{"formula": "Cd4HgS2Te3", "sg": "Cm", "xc": "HSE06", "calculated smallest direct gap [eV]": 1.029}
{"formula": "BaTiAs2O8", "sg": "P-3", "xc": "HSE06", "formation energy [eV/atom]": -2.2}
{"formula": "BaSi7P10", "sg": "P1", "xc": "PBEsol", "electron effective mass [m_e]": 0.33}
{"formula": "MgCeRu2P2", "sg": "P-3m1", "xc": "PET-OMat-S (machine-learned potential)", "bulk modulus [GPa]": 130}
{"formula": "Cs2CuF4", "sg": "I4/mmm", "xc": "SevenNet-l3i5 (machine-learned potential)", "volume [Å³/atom]": 20}
{"formula": "Ag5PO4F2", "sg": "Amm2", "xc": "HSE06", "calculated smallest direct gap [eV]": 2.009}
{"formula": "CB4Cl6O", "sg": "R3m", "xc": "rev-vdW-DF2", "calculated band gap [eV]": 4.0}
{"formula": "C10H6N4O4", "sg": "Fmmm", "case": "at 1.5 GPa", "xc": "rVV10", "remark": "without LO-TO splitting", "highest zone-center phonon [cm-1]": 3135}
{"formula": "Zr6CN5", "sg": "C2/m", "xc": "vdW-DF2", "volume [Å³/atom]": 13}
{"formula": "Bi2S3", "sg": "P21/c", "xc": "r2SCAN+D3(BJ)", "formation energy [eV/atom]": -0.4, "observed": "Bi2S3 (Pnma): formation enthalpy -143 kJ/mol (298 K)"}
{"formula": "C10H6Tl2F4N4", "sg": "C2/m", "case": "at 3 GPa", "xc": "LDA", "calculated band gap [eV]": 1.6}
{"formula": "W3N", "sg": "P6322", "case": "at 6 GPa", "xc": "r²SCAN", "lattice constant a [Å]": 5.060, "lattice constant c [Å]": 4.715, "density [g/cm³]": 17.97, "mean distance to the nearest neighbour [Å]": 2.087, "shortest distance from N to its first shell of neighbours [Å]": 2.087, "longest distance from N to its first shell of neighbours [Å]": 2.087}
{"formula": "Ag4Mg5Ga", "sg": "P4/mmm", "xc": "SCAN+rVV10", "remark": "doubtful: it relaxed to a cell whose proportions differ from the given one's by over 8%", "volume [Å³/atom]": 17}
{"formula": "Ta3VNi2", "sg": "Fmm2", "xc": "r2SCAN+rVV10", "formation energy [eV/atom]": -0.2}
{"formula": "CCl3F", "sg": "Pnma", "case": "at 6 GPa", "xc": "HSE06+D3", "calculated band gap [eV]": 6.6}
{"formula": "Pt7Ni", "sg": "I4/mmm", "xc": "SevenNet-l3i5 (machine-learned potential)", "remark": "not the ground state", "shear modulus (Hill average) [GPa]": 66.61, "Young's modulus (Hill average) [GPa]": 183.4, "highest zone-centre vibration of the computed cell [cm⁻¹]": 172.5, "Poisson's ratio (Hill average)": 0.377, "longitudinal speed of sound in a polycrystal [km/s]": 4.170, "transverse speed of sound in a polycrystal [km/s]": 1.854}